Calculated properties

Within r2SCAN+rVV10, BaTeS3 in Pna2_1 is found to have a shear modulus of 14.7 GPa, a Young's modulus of 37.8 GPa, a Poisson ratio of 0.29, a density of 4.21 g/cm³, a hydrostatic bulk modulus of 29.0 GPa and a universal anisotropy index of 0.92. Within r2SCAN+rVV10, orthorhombic SiS2 in Ibam is found to have a shear modulus of 8.0 GPa, a Young's modulus of 20.8 GPa, a Poisson ratio of 0.30, a density of 2.10 g/cm³, a hydrostatic bulk modulus of 12.0 GPa and a universal anisotropy index of 24. In experiments on it, the density is 2020 kg/m³ (298 K).